Simulation summary

compound  symmetry  case  functional  remark  result
pair of neutral Pd and Ir atoms in vacuum  -  lowest-energy state found, separate α and β spatial orbitals  scalar-relativistic Hartree-Fock  unlike r2SCAN's  N↑ − N↓ at 0.45 Å separation 1
tetragonal P42/nmc Hf₀.₇₅Zr₀.₂₅O₂ with Al substituting 12.5% of the cation sites and charge-compensating vacancies on 3.12% of the O sites  -  zero pressure, one Hf₂₁Zr₇Al₄O₆₂ SQS  r²SCAN+rVV10  not checked against measurements; the tetragonal cell is distorted, and is tetragonal only on average  Hill average of the bulk modulus, KH 184 GPa; VRH shear modulus 63 GPa
N-Ga3 dangling bond near the polar GaN/SiO₂ interfaces  -  1.1 Å deep in GaN, interface 2, N-face (0001̄) GaN/SiO₂  HSE06  one site in one model  M_tot (spin) for charge state 0 1 Bohr magnetons; length of the shortest bond formed by the N atom, with Ga, charge state 0 1.907 Å; intrinsic atomic orbital (IAO) partial charge of N in charge state 0 -0.57 e; Hirshfeld spin population of the most spin-polarized atom, N, charge state 0 0.76 Bohr magnetons
amorphous SiO₂ surface bearing 4.1 OH groups per nm²  -  reaction O-H* + PCl3 → O-PCl2* + HCl, 10 Pa gas pressure, 1.45 nm² cell  transition-state theory on r²SCAN+rVV10  not checked against measurements; one patch of a glass that a learned potential made; the slab has a lower form  Ea,des of the gaseous product at 250 °C (Arrhenius) 0.31 eV; log10 of the attempt frequency for desorption of the volatile product in s⁻¹ at 250 °C 15.2; log10 k in s⁻¹ for the product desorption step at 250 °C 12.2
gas-phase ion-pair formation e⁻ + HfCl3(OiPr) → HfCl2(OiPr)⁺ + Cl⁻ + e⁻  -  -  ωB97M-V//ωB97X-D3(BJ)  not checked against measurements  reaction threshold energy from thermochemistry at 0 K 8.70 eV
amorphous form of Ga₂O₃  -  O atom (bonded to 4 Ga; 3.27 Å from the defect) at an O vacancy (charge +2; the missing O was bonded to 3 Ga; nearest metals Ga at 1.7 Å, Ga at 2.0 Å, Ga at 2.0 Å, Ga at 3.0 Å and Ga at 3.5 Å)  LAK on r²SCAN geometries  such values missed their lab check; a learned potential made the glass; includes a lasting rearrangement of the glass  C_Q (e²qQ/h) of ¹⁷O 3.36 MHz
o-hafnium oxide  No. 29  C_O center, charge -1, spin 1/2, on the O site with 4 Hf at a mean 2.18 Å, about C1 symmetry, nucleus: Hf with 6 O at 2.04 to 2.28 Å and 1 C at 2.19 Å, 2.19 Å from the atom with the most spin  HSE06  the electron may be partly the host's own; the isotropic part lacks core polarization  smallest-magnitude principal value of the ¹⁷⁷Hf hyperfine tensor 52.4 MHz; intermediate-magnitude principal value of the ¹⁷⁷Hf hyperfine tensor 55.4 MHz; ¹⁷⁷Hf principal hyperfine coupling constant (largest in magnitude) 76.2 MHz
ZnMe2 adsorbed on bare anatase TiO2(101)  -  molecularly adsorbed at 0.86 per nm²  r²SCAN+rVV10  not checked against measurements  adsorption energy, negative when adsorption is favourable -0.84 eV
Cu (bulk)  Fm-3m  etch reaction Cu(s) + 2 HCOOH(g) → Cu(HCOO)2(g) + H2(g)  r²SCAN+rVV10  -  ΔE_overall per atom removed 1.66 eV
bixbyite In2O3  Ia-3  C on O's site next to Ge on In's site, charge +3, C1 symmetry, local vibrational mode: the 2nd highest of 4, mainly a stretch of O-C  PBEsol at r²SCAN's lattice  its lab check passed, but had no case like this  harmonic wavenumber ν̃ 1310 1/cm
elementary step CHCHCHCHC* → CCHCHCHC* + H* on the Al-terminated (110) surface of γ-TiAl  -  -  optB88-vdW//rev-vdW-DF2  not checked against measurements  energy change of the surface reaction, each species adsorbed on its own -0.51 eV
MoOCp adsorbed on Mo(110)  -  -  r²SCAN+rVV10//rev-vdW-DF2  the same calculation in rev-vdW-DF2 missed its lab check  formation energy taking Mo(s), CH₄(g), H₂O(g) and H₂(g) as the reference states 3.42 eV
amorphous Si₃N₄, surface groups: 4.3 NH₂/nm² + 4.3 NH/nm²  -  reaction [C2H2N3]* + HfCp(NMe2)3 → NMe2* + [C2H2N3]Hf(C5H5)(NMe2)2 (HfCp(NMe2)3 = (cyclopentadienyl)tris(dimethylamido)hafnium) at a full inhibitor layer of 1,2,4-triazole (bound by triazole + NH2* → C2H2N3* + NH3; 3.4 per nm²), less one molecule per cell,, slab cell with a surface area of 1.16 nm²  ωB97M-V//r²SCAN+rVV10  not checked against measurements; a lower path may exist; its edge-sharing tetrahedra may be unusually reactive; one patch of a glass that a learned potential made; the slab has a lower form  ETS − E(separated reactants) 0.72 eV; ETS − EIS, with the adsorbed state as initial state (IS) 2.04 eV
Si dangling-bond centre with three Si neighbours near the interface of SiO₂ and Si₀.₇₅Ge₀.₂₅(001) strained to Si  -  0.8 Å into the Si0.75Ge0.25 from interface 2, total charge +1, reaction: Si-H → bare Si + H in a nearby bond  r²SCAN + harmonic transition-state theory  one path at one site in one model; the products have a lower arrangement; only H's modes are counted; no tunnelling; the same calculation in HSE06 missed its lab check  kH/kD for the reverse reaction at 125 °C 1.8; kH/kD for the reverse reaction at 400 °C 1.6
surface dissociation step N₂(ad) → 2 N(ad) on rhodium(111) with a pre-existing nitrogen coverage of 6.0 atoms per nm²  -  lateral cell area: 1.01 nm²  optB88-vdW//rev-vdW-DF2  not checked against measurements; the layer rearranges into a lower form than its reference; the layer has a lower arrangement that the search missed  energy change of the surface reaction, each species adsorbed on its own 1.33 eV
clean silicon (100) surface with p(2×2) dimer buckling  -  band of the antisymmetric C-H stretch of CH3 bonded to Si (6 modes per cell) at the reacting site after the step SiMe3Cl → SiMe3* + Cl*, A_cell = 1.2 nm²  PBEsol  the product may have lower forms  ⟨d⟩ of the stretching bonds 1.104 Å